Computed values

## ordered GeSe$_{0.75}$S$_{0.25}$ (#2), argon interstitial (Ar$_{i}$), alloy with an ordered atomic arrangement
r²SCAN+rVV10 results
remark: this charge state isn't settled
nearest-neighbour Ar–Se distance, charge state +2: 3.02 Å
nearest-neighbour Ar–Ge distance, charge state -2: 2.87 Å

## As$_2$Se$_3$ (#12), argon interstitial (Ar$_{i}$)
r²SCAN+rVV10 results
remark: this charge state isn't settled
nearest-neighbour Ar–Se distance, charge state +4: 2.94 Å
nearest-neighbour Ar–Se distance, charge state 0: 2.92 Å